Calculated properties

1. Al4 As3 P1 in P4̄3m, #215: GFN1-xTB (tight binding) modulus of rigidity (Hill average) 30.47 GPa, modulus of elasticity (Hill average) 79.70 GPa, maximum phonon frequency at Γ (simulation cell) 386.6 cm⁻¹, AlP–AlAs mixing energy (F4̄3m endmembers as reference) -20.07 meV/atom, Poisson's ratio (Voigt–Reuss–Hill average) 0.308, calculated Vickers hardness (empirical relation) 4.601 GPa